Computed values

With PBEsol, we obtain for Zn on C's site in 4H-SiC (P63mc) (4H polytype, hexagonal (h) C site, neutral, 2 unpaired electrons) (remark: its small supercell probably lowers the symmetry; from a small supercell, whose images affect the defect strongly) a distance from Zn to Si (the nearest Si) of 2.13 Å and a distance from Zn to Si (the 2nd to 4th nearest Si) of 2.17 Å.
Calculations on the reaction EtSH → C2H5S* + H* (EtSH = ethanethiol) on clean Mo(110) (simulation cell cross-section 1.12 nm²) with optB88-vdW//r²SCAN+rVV10 (remark: not checked against measurements) yield a reaction energy (from the separated reactants to the adsorbed products) of -3.27 eV.
Calculations on an O atom (bonded to 2 Si at 1.64 Å with an angle of 129°; 3.0 Å from the defect's centre; 1.5 Å into the amorphous SiO2 from the Si/SiO2 interface at the channel's upper face) at a Si dangling bond (backed by three Si, a centre of the Pb family) (charge 0; spin moment 1 μB; 0.9 Å into the Si from the Si/SiO2 interface at the channel's upper face) in a stack of Si(110)/SiO₂/HfO₂ stack with r²SCAN ΔSCF on HSE06 geometries (remark: atoms' shifts narrowly missed their lab check; one small model of the interface; the mean of any spin-split line) yield a core-level O 1s binding-energy shift (relative to the mean line inside the amorphous SiO2 on the channel's upper face without the defect) of -0.49 eV.
Calculations on the reaction O-H* + Ru(dmpd)2 → O-Ru(dmpd)* + Hdmpd (Ru(dmpd)2 = bis(2,4-dimethylpentadienyl)ruthenium) on OH-terminated amorphous SiO₂ (4.1 OH nm⁻²) (A = 1.45 nm², P = 10 Pa) with transition-state theory on HSE06-D3(BJ)//r²SCAN+rVV10 (remark: not checked against measurements; one patch of a glass that a learned potential made; the slab has a lower form) yield a Arrhenius activation energy of desorption of the gaseous product (250 °C) of 1.28 eV and a log10 of the rate constant of desorption of the gaseous product in s⁻¹ (250 °C) of 7.3.
Calculations on a C atom (in C9H17N2Zr; bonded to H, 2 C and Zr; one of 5 alike) of the adsorbed product of the step O-H* + ZrCp(NMe2)3 → O-Zr(C5H5)(NMe2)2* + HNMe2 on hydroxylated α-Al₂O₃ (0001) facet with bridge-bonded OH at a surface concentration of 15.3/nm² (adsorbed at a surface density of 0.73 × 10¹⁴ per cm²) with PBEsol ΔSCF on r²SCAN+rVV10 geometries (remark: not checked against measurements; the product may have lower forms) yield a core-level C 1s binding-energy shift (relative to C bonded to H, 2 C and Zr in gaseous ZrCp(NMe2)3) of -1.58 eV.
Calculations on Cu_5 cluster on the clean GaAs(110) surface (unreacted with the surface) with r²SCAN+rVV10 (remark: this method missed its lab check; may include a change of the surface itself; an atom lies within the surface; the flat form isn't level) yield an energy of the heaped or upright form less the flat-lying form of -0.32 eV.
With r2SCAN, we obtain for S substituting for Si at the coincidence interface of Si-terminated NiSi2(111) with Si-terminated 3C-SiC(111) (one solute atom per 1.13 nm², matched at 9:13 surface cells, rotated by 13.9°, SiC strained by 2.9% and 2.9%) (remark: this method missed its lab check; an idealized interface, with no sites tried inside the SiC; the conductor would break within itself first) a Rice-Wang change in the work of separation per solute atom (negative if embrittling) (solute on the NiSi2 fracture surface) of -0.28 eV and a change in the work of separation per area (solute on the NiSi2 fracture surface) of -0.04 J/m².
With PBEsol on rescaled r²SCAN geometries, we obtain for a free-standing 1.25 nm diameter [110] nanowire of NbP (I41md) (36 atoms per repeat, as Nb18P18) (remark: partly reconstructed from the ideal cut; functionals differ widely on its moments; its moments gain little, and may vanish with more k-points) a density of states at the Fermi level of 0.471 states/(eV atom).
With PBEsol on HSE06 geometries, we obtain for oxygen-site nitrogen neighboring gallium-site tin (N_O–Sn_Ga) in InGaZnO₄ (P2/m) (Ga and Zn ordered in rows, charge +1, spin 1/2, on the O site with 2 Ga and 2 Zn at a mean 2.03 Å, about C1 symmetry, nucleus: N with 1 Ga at 1.92 Å, 1 Zn at 1.98 Å and 1 Sn at 2.03 Å, part of the defect and with the most spin) an isotropic ¹⁴N hyperfine coupling a of 21.5 MHz, an axial ¹⁴N hyperfine coupling b (A∥ = a + 2b) of 32.0 MHz, a quadrupole coupling eQVzz/h of ¹⁴N of 3.01 MHz and a net spin on the atom (in its Voronoi cell) of 0.687 electrons.
Calculations on a surface Co atom (bonded to 7 Si, and to O of the adsorbate; 0.6 Å below the adsorbate-free surface's top heavy atom) beside reacted H2O2 (split into OH (on Si) and OH (on Co and Si)) on bare CoSi2(111), ending in a Si-Co-Si trilayer (coverage 0.91 per nm²) with r²SCAN on r²SCAN+rVV10 geometries (remark: other products may be lower) yield a Bader charge of Co (ground state) of -0.84 e and a Bader charge of Co (with the core hole, counting its charge) of -0.59 e.
Calculations on an unsupported 6-cation-layer ZrO₂ (001) slab cleaved from the monoclinic P21/c phase (per face and per 27 Å² cell: 2 O exchanged, each for 2 F) with HSE06 on r²SCAN+rVV10 geometries (remark: not checked against measurements; the k-mesh can miss a band edge) yield an electron affinity (from the bulk band edge, mean of both faces) of 4.95 eV.
With r²SCAN with semicore states, we obtain for an O atom (bonded to 2 In and 2 Ga at 1.94 to 2.41 Å) in non-crystalline In-Ga oxide of metal composition In:Ga = 1:5 (melt-quench model no. 1, without defects) (remark: such values missed their lab check; a learned potential made the glass) a quadrupole coupling C_Q of ¹⁷O of -1.51 MHz.
With harmonic transition-state theory on r²SCAN+rVV10//rev-vdW-DF2, we obtain for the reaction (MeCp)* → cyclo[C(CH2)CHCHCHCH]* + H* on Ir(111) (remark: the same calculation in rev-vdW-DF2 missed its lab check on barriers) a log10 of the forward rate constant in s⁻¹ (200 °C) of 9.9, a log10 of the forward rate constant in s⁻¹ (300 °C) of 10.5, a log10 of the forward rate constant in s⁻¹ (400 °C) of 11.0 and a log10 of the backward rate constant in s⁻¹ (300 °C, per site at unit coverages) of 4.1.
With PBE0-D3(BJ)//ωB97X-D3(BJ), we obtain for the gas-phase dissociation CuH(hfac) → Cu(hfac) + H (hfac: hexafluoroacetylacetonato) (remark: not checked against measurements; the double hybrid and the other functionals disagree) a bond dissociation energy at 0 K of 1.78 eV.
Calculations on a single Sb adatom on Ru(0001) with r²SCAN+rVV10 yield a distance to the nearest Ru atom (at its lowest site) of 2.63 Å, a height above the clean surface's outermost atom (at its lowest site) of 2.08 Å, a Bader charge (at its lowest site) of 0.18 e, a magnitude of its Hirshfeld spin moment (at its lowest site) of 0.00 μB and an energy in the hcp hollow less that in the fcc hollow of -0.061 eV.
Calculations on the gas-phase reaction Hf(CH3O)(MeCp)2(CH3) → Hf(HCHO)(MeCp)2 + CH4 with PBE0-D3(BJ) yield a magnitude of the transition state's imaginary frequency of 1101 cm-1, a C-H distance in the transition state (breaking bond) of 1.621 Å, a Hf-C distance in the transition state (breaking bond) of 2.501 Å and a C-H distance in the transition state (forming bond) of 1.373 Å.